Computed values

Compound, Symmetry, Case, Functional, Remark, Result
La2AsBi, P4/mmm, -, DFT-HSE06, -, enthalpy of formation -1.5 eV atom⁻¹
Rh2CoAgAl4, R-3m, -, PET-OMat-S (machine-learned potential), -, bulk modulus B 154 GPa
IrCuO4, Cmmm, -, HISS, doubtful, calculated bandgap 0.3 eV
RuNi2AlC, "P4/mmm, no. 123", -, PBEsol+DMFT, -, largest lasting magnetic moment of any d shell in the paramagnetic regime 0.097 Bohr magnetons; largest unscreened (instantaneous) d-shell local moment 1.482 Bohr magnetons; effective mass enhancement 1.210
double perovskite Cs2NaInBr6, -, -, BEEF-vdW, -, bulk modulus B 15 GPa
Sr4SSe3, "Cmmm, no. 65", -, DFT-PBEsol, -, directionally averaged hole effective mass (harmonic mean) 0.420 m_e; G_H 30.41 GPa; E_Hill 75.07 GPa; VRH Poisson's ratio 0.234; polycrystalline P-wave velocity 4.452 km/s
Ta3MoN2, "P3m1, no. 156", -1.5% biaxial strain in the (0001) plane, PET-MAD-S 1.6 (machine-learned potential), -, total energy per atom referenced to zero strain 6.320 meV per atom; mean biaxial stress (tension positive) -5.164 GPa
Ba2SrCl6, "P-62m, no. 189", -, DD-RSH-CAM, -, calculated bandgap 7.2 eV
ScIr2Ga4, "R-3m, no. 166", -, MACE-MPA-0 (machine-learned potential), -, elastic stiffness c44 27.22 GPa; VRH Poisson's ratio 0.374; polycrystalline P-wave velocity 4.127 km/s; polycrystalline shear wave velocity 1.851 km/s; elastic Debye temperature θ_D 244.2 K
La2YBiTe2, "Imm2, no. 44", -, DFT-HSE06, -, D(E) averaged from about 0.2 eV below to about 0.2 eV above E_F 0.439 states/eV per atom
β-NaFeO2-type MgSiN2, -, at 6 GPa, LAK, -, volume per atom 10 A^3/atom
EuOH, "R-3m, no. 166", -, DFT-HSE06, -, highest spin moment of any atom 5.933 Bohr magnetons
Sr4Hf3O10, "I4/mmm, no. 139", -, DFT-r2SCAN, -, volume per atom 14 A^3/atom
InAl4N5, Imm2, -, PET-OMAD-S (machine-learned potential), without LO-TO splitting, highest phonon wavenumber at q = 0 (without LO–TO splitting) 762 cm^-1
ZnCoS2, "P-4m2, no. 115", on the lattice of ZnCoSe2, DFT-HSE06, -, highest spin moment of any atom 2.535 Bohr magnetons
LaPtPdIn, P63mc, -, DFT-PBEsol, -, D(E) averaged from about 0.2 eV below to about 0.2 eV above E_F 0.514 states/eV per atom
YTaO4, "Cmc21, no. 36", +3% uniaxial strain along [001], DFT-PBEsol, -, total energy per atom referenced to zero strain 6.947 meV per atom; uniaxial stress (tension positive) 5.852 GPa
MnPt3, "P4/mmm, no. 123", -, rSCAN, not the ground state, enthalpy of formation -0.4 eV atom⁻¹
CaCuOTe, "P4/nmm, no. 129", -, DFT-PBEsol, -, enthalpy of formation -1.2 eV atom⁻¹
Ba3Bi4O9, R32, -, DFT-HSE06, -, calculated min. direct gap 2.433 eV
MnPd, P4/mmm, -, DFT-r2SCAN, not the ground state; doubtful: it relaxed to a cell whose proportions differ from the given one's by over 8%, net magnetic moment μ 2.3 μ_B/atom
C4H4N2O3, "P-1, no. 2", at 6 GPa, rVV10, -, electron effective mass 1.71 m_e
BaCu4As2, R-3m, -1.6% biaxial strain in the (0001) plane, PET-OMat-S (machine-learned potential), -, total energy per atom referenced to zero strain 5.341 meV per atom; mean biaxial stress (tension positive) -2.856 GPa
HfZrSnTe6, "P3m1, no. 156", -, TPSS, -, D(E) averaged from about 0.2 eV below to about 0.2 eV above E_F 0.286 states/eV per atom